Computed values

Task: estimate the HSE06 result for CaZnO2 (10-10) (No. 152) (15.7 Å thin film).
Answer: CBM depth below vacuum 1.87 eV

Task: estimate the PBEsol result for InSbO3 (11-20) (No. 160) (5.9 Å thin film) (remark: doubtful: the cells may differ in a second way, such as a distortion that only some of them made, so their differences needn't come from the stated change).
Answer: CBM depth below vacuum 3.77 eV

Task: estimate the r2SCAN result for RhPt8Pd2 (001) (No. 12) (11.9 Å thin film).
Answer: average nearest-neighbour interatomic distance 2.692 Å, separation of the film's two opposite outermost atomic planes 10.94 Å and minimum distance between any two atoms 2.612 Å

Q: What does MACE-MPA-0 (machine-learned potential) give for Ca2Ag (100) (No. 139) (3.7 Å thin film)?
A: The surface energy σ is 0.57 J m⁻².

Q: What does SevenNet-0 (machine-learned potential) give for Ba5SrTi4O14 (No. 38)?
A: The heat of formation is -3.07 eV/atom.

Q: What does SCAN+rVV10 give for stannite Cu2CdGeSe4 (No. 121) (remark: doubtful: it includes the strain energy of another functional's geometry)?
A: The heat of formation is -0.36 eV/atom.

Task: estimate the PET-MAD-S 1.6 (machine-learned potential) result for Na substituting for Mg in Mg2CuAlSe4 (I-42m) (1 in 8).
Answer: energy of substitution 1.12 eV

Task: estimate the MS-B86bl result for a free-standing 2D crystal of Ta2CSb2 (No. 166) (2-layer stack).
Answer: D(E) averaged from about 0.2 eV below to about 0.2 eV above EF 0.402 states/eV per atom

Q: What does PBEsol give for ordered Ni5Al0.5In2.5 (No. 71)?
A: The D(E) averaged from about 0.4 eV below to about 0.4 eV above EF is 0.592 states/eV per atom and the mixing enthalpy with respect to Cmmm Ni5Al3 and Cmmm Ni5In3 is 8.829 meV per atom.

Task: estimate the MACE-MPA-0 (machine-learned potential) result for KLi2Sb (No. 59).
Answer: heat of formation -0.56 eV/atom

Q: What does PBEsol give for HfNi2Ga (110) (No. 225) (6.4 Å thin film)?
A: The D(E) averaged from about 0.2 eV below to about 0.2 eV above EF is 0.523 states/eV per atom.

Q: What does PBEsol+D3 give for the (11-20) surface of GaAl2As3 (P3m1) (6.0 Å film) (remark: doubtful: it includes the strain energy of another functional's geometry)?
A: The surface energy σ is 1.01 J m⁻².

Q: What does GW (G0W0 from r²SCAN) give for the point defect P(As) in K2NaInAs2 (No. 15) (1-in-8 replacement)?
A: The calculated widest band gap in the vicinity of the Fermi level is 1.444 eV and the calculated occupied-unoccupied gap is 1.444 eV.

Q: What does SevenNet-0 (machine-learned potential) give for TaTi3Mn8Al4 (No. 221)?
A: The speed of sound (shear waves, polycrystal) is 3.279 km s⁻¹ and the elastic-constant Debye temperature TD is 462.5 K.

Task: estimate the PBEsol+DMFT result for AgCo4MnTe2Se6 (No. 160).
Answer: highest long-lived on-site d-electron moment in the paramagnetic (PM) phase 3.994 μ_B and highest instantaneous on-site magnetic moment of the d electrons 4.091 μ_B

Q: What does PBEsol give for the neutral point defect Ag(Ta) in Ta2AgAl3 (No. 194) (36 atoms per supercell)?
A: The D(E) averaged from about 0.4 eV below to about 0.4 eV above EF is 0.345 states/eV per atom.

Q: What does PBEsol give for CsMoTeO6 (No. 149)?
A: The D(E) averaged from about 0.2 eV below to about 0.2 eV above EF is 0.182 states/eV per atom, the Hill shear modulus is 19.89 GPa, the E_VRH is 52.42 GPa, the stiffness matrix element C11 is 149.0 GPa, the stiffness matrix element C12 is 86.63 GPa and the stiffness matrix element C13 is 15.35 GPa.

Q: What does r2SCAN give for a neutral Ge-on-In antisite (site 2 of 2) in In2SnGeTe4 (P2/m) (32-atom cell)?
A: The mean radial displacement of the defect's first coordination shell (positive outward) is -0.057 Å and the maximum displacement of a host atom from its unrelaxed position is 0.071 Å.

Task: estimate the r²SCAN+D3(BJ) result for Pb substituting for Sn (site 1 of 2) in ZrSnS3Se (P3m1) (1 in 6).
Answer: energy of substitution 1.31 eV

Q: What does r2SCAN give for Ag6NbSbSe6Te2 (No. 160)?
A: The cell volume per atom is 33.3 A^3/atom.

Q: What does HSE06 give for CaNbO4 (110) (No. 2) (3.7 Å thin film)?
A: The calculated smallest valence-to-conduction band gap at the same k-point is 4.462 eV.

Task: estimate the r2SCAN result for Sc4Zr5 (100) (No. 139) (9.5 Å thin film).
Answer: D(E) averaged from about 0.2 eV below to about 0.2 eV above EF 1.369 states/eV per atom

Q: What does LDA give for P substituting for O (site 2 of 3) in GeO2 (Ama2) (1 in 24)?
A: The total spin moment ms of the cell is 1 μ_B and the max. atomic spin moment ms is 0.916 μ_B.

Q: What does LDA give for KLi2SbSe4 (100) (No. 121) (3.5 Å thin film)?
A: The CBM depth below vacuum is 3.88 eV.

Task: estimate the r²SCAN+D3(BJ) result for a sheet of Mn2CoO6 (P-31m) (1 layer).
Answer: max. atomic spin moment ms 2.684 μ_B

Task: estimate the HSE12s result for Mg2AgAlS4 (100) (No. 121) (5.7 Å thin film).
Answer: calculated smallest valence-to-conduction band gap at the same k-point 2.652 eV

Q: What does MS-PBEl give for a film with its surfaces parallel to the (110) planes of YZr2Ga (ca. 8 Å thick, in the ordered crystal's own setting, outermost Zr sites occupied by Ta)?
A: The calculated energy gap is 0.00 eV.

Task: estimate the rVV10 result for the point defect Ti(Nb) in 1T-NbTe2 (No. 164) (1-in-9 replacement).
Answer: D(E) averaged from about 0.4 eV below to about 0.4 eV above EF 0.649 states/eV per atom

Q: What does r²SCAN+rVV10 give for MoCo5 (10-10) (No. 189) (7.5 Å thin film)?
A: The surface energy σ is 2.99 J m⁻².

Q: What does r²SCAN+SOC give for Au3In3Sn (R-3)?
A: The D(E) averaged from about 0.4 eV below to about 0.4 eV above EF is 0.382 states/eV per atom.

Task: estimate the PBEsol result for the point defect P(Se) in RbNa2TaSe4 (No. 121) (1-in-16 replacement) (remark: doubtful: the cells may differ in a second way, such as a distortion that only some of them made, so their differences needn't come from the stated change).
Answer: change in average atomic volume -5.974 %

Q: What does BEEF-vdW give for the neutral point defect V(N) (site 3 of 5) in Nb6WC2N5 (No. 1) (28-atom cell, chemical potentials of the pure elements) (remark: doubtful: it includes the strain energy of another functional's geometry)?
A: The ΔEf is 3.68 eV.